First-principles data

crystal	symmetry	case	functional	remark	result
[NiCl4(H2O)2]2− in water	-	octahedral, S = 1	B3LYP-D4/C-PCM with 12 explicit outer waters	a species may have a lower form	average Ni–Cl bond length 2.484 angstrom; average Ni–O distance to the coordinated water molecules 2.125 angstrom; number of H-bonds donated by the solute to the outer waters 4; H-bond count with outer waters (solute as acceptor) 13
carbon outdiffusion at the iridium (111) surface	-	1.7 × 10¹⁴ C atoms/cm², migration from the most favorable site 2.15–4.3 Å deep to the most favorable one no deeper than 2.15 Å	RPBE on rescaled rev-vdW-DF2 geometries	-	Ea (overall, without ZPE) 2.21 eV
(0001) face of ruthenium with 25% of its hcp hollows filled by oxygen in a 2×2 superstructure	-	Si atom (bonded to 3 H and N) of intact adsorbed SiH3(NMe2), at a coverage of 0.99/nm²	r2SCAN ΔSCF on r2SCAN+rVV10 geometries	not checked against measurements; at best metastable, as a reacted form is lower	core-level Si 2p3/2 binding-energy shift (relative to Si bonded to 3 H and N in gaseous SiH3(NMe2), after adding the adsorbate-free surface's work function) -0.70 eV; initial-state part of the Si 2p3/2 shift (relative to Si bonded to 3 H and N in gaseous SiH3(NMe2), after adding the adsorbate-free surface's work function) 1.48 eV; final-state (screening) part of the Si 2p3/2 shift (relative to Si bonded to 3 H and N in gaseous SiH3(NMe2), after adding the adsorbate-free surface's work function) -2.18 eV
hydrogenated amorphous silicon carbonitride (SiCN:H) with 39% H (modelled as Si36N22C28H54)	-	reaction Si-CH3 + HCl → Si-Cl + CH4 of one molecule with one Si-CH3 bond, at one 1.87 Å bond picked for a low transition state and for a low product, with the attacked Si bonded to 2 N and 2 C, and the leaving C to 3 H and 1 Si at angles of 110°, 111° and 113° to the bond	r2SCAN+rVV10	this method missed its lab check on reaction energies; the glass is a bond-switching model	reaction Gibbs energy including by-product desorption to the gas phase at 25 °C and 1 bar of each gas -1.23 eV; reaction Gibbs energy including by-product desorption to the gas phase at 400 °C and 1 bar of each gas -1.19 eV; reaction Gibbs energy including by-product desorption to the gas phase at 900 °C and 1 bar of each gas -1.10 eV
(10-10) LaCl3 surface	-	reaction La* + 3 Cl* + 3 Hhfac(g) → La vacancy + La(hfac)3(g) + 3 HCl(g) at a top La atom (originally bonded to 8 Cl), 1.96 nm² surface cell	HSE06-D3(BJ)//r2SCAN+rVV10	r2SCAN+rVV10 missed its lab check on which materials etch	ΔE_rxn per atom removed (overall reaction) 3.83 eV
hexagonal La2O3	-	silicon dopant on a lanthanum site neighboring a lanthanum vacancy defect, global-minimum configuration found for each charge state	DFT-r2SCAN	not checked against measurements	relaxation volume ΔV_rel of the -2 charge state, Fermi energy at the valence band edge -4.9 Å3; relaxation volume in charge state -2 with the Fermi level at the conduction band minimum -5.5 Å3; slope of defect formation energy vs. (001) biaxial tensile strain, charge state -2, Fermi level at VBM 167 meV/%; dE_f/dε for uniaxial stress ∥ [100] (ε > 0 in tension, q = -2, EF = E_VBM, min. over orientations) 12 meV/%; max. dE_f/dε over orientations (uniaxial stress ∥ [100], tensile ε > 0, q = -2, EF = E_VBM) 42 meV/%
amorphous indium gallium zinc oxide with an atomic ratio of In:Ga:Zn = 2:1:2	-	In atom (bonded to 6 O; 3.76 Å from the defect) at an O vacancy (charge +2; the missing O was bonded to 3 In; nearest metals In at 2.5 Å, In at 2.5 Å, In at 2.5 Å, In at 3.3 Å and Zn at 3.4 Å)	LAK on r2SCAN geometries	such values missed their lab check, which had only other elements; a learned potential made the glass; includes a lasting rearrangement of the glass	C_Q (e²qQ/h) of ¹¹⁵In -222 MHz
the gas-phase dissociation Mg(SH) → Mg + SH	-	-	PBE0-D3(BJ)//ωB97X-D3(BJ)	not checked against measurements	BDE at 0 K 2.09 eV
S monomer on Pt(111)	-	-	DFT-PBEsol	not checked against measurements	adatom binding energy relative to the free atom (negative = bound) -5.635 eV
SiGe (F-43m) with Pb on 6.25% of the Ge sites (1.5×10²¹ cm⁻³)	-	ordered alloy, periodic array of neutral dopants, at the undoped r2SCAN lattice, site symmetry -43m	DFT-r2SCAN	not checked against measurements	interatomic distance from Pb averaged over its first nearest neighbors (1NN) 2.575 angstrom; off-centre displacement of lead 0.00 angstrom; mean nearest-neighbour distance at the substitution site in the pristine host 2.402 angstrom
Ti_Mo defect in a free-standing 2H-MoS2 monolayer	-	-	r2SCAN+rVV10	-	charge state with the lowest formation energy at midgap EF -1 e
rutile MgF2	P42/mnm	La on Mg's site	DFT-r2SCAN	this charge state isn't settled	La–F nearest-neighbour bond length for charge 0 2.34 angstrom; off-center distance of the La dopant, charge state 0 0.15 angstrom
bare Ru(0001) vs. amorphous Si3N4, NH2 and NH densities 4.3 and 4.3 nm⁻²	-	initial uptake of MoF6 with no inhibitor, at 10 Pa precursor	transition-state theory on optB88-vdW//r2SCAN+rVV10 (no better than guessing on published processes)	r2SCAN+rVV10 missed its lab check on sticking probabilities; first steps on ideal surfaces, not a film's selectivity; one patch of a glass that a learned potential made; the slab has a lower form; this approach missed its lab check on selectivity	log10 of the Ru(0001)/Si3N4 uptake rate ratio at 250 °C 0.5
adsorbed N2 on Rh(111) with preadsorbed NH at 7.9 per nm²	-	surface cell area 1.01 nm²	r2SCAN+rVV10//rev-vdW-DF2	the same calculation in rev-vdW-DF2 missed its lab check on clean surfaces; the slab's lower magnetic state isn't used	adsorption energy E_ads (negative = bound) -0.40 eV; change in adsorption energy relative to the clean surface (positive = weaker binding) 0.35 eV
neutral Li atom interacting with a neutral Kr atom in vacuum	-	lowest-lying state found, measured from the free-atom dissociation limit	scalar-relativistic Hartree-Fock	not checked against measurements	interaction energy at a separation of 2.4 Å 0.404 eV; interaction energy at a separation of 2.6 Å 0.298 eV; interaction energy at a separation of 2.8 Å 0.235 eV; interaction energy at a separation of 3 Å 0.189 eV; interaction energy at a separation of 3.25 Å 0.142 eV
monoclinic HfO2	P2_1/c	nickel dopant on a hafnium site, charge -2, spin 1, about C1 symmetry, nucleus: O with 3 Hf at 2.08 to 2.20 Å and 1 Ni at 2.30 Å, 2.3 Å from the atom with the most spin	r2SCAN on HSE06 geometries	-	oxygen-17 quadrupole coupling constant (QCC) 0.46 MHz; atomic spin population (Voronoi partitioning) 0.029 electrons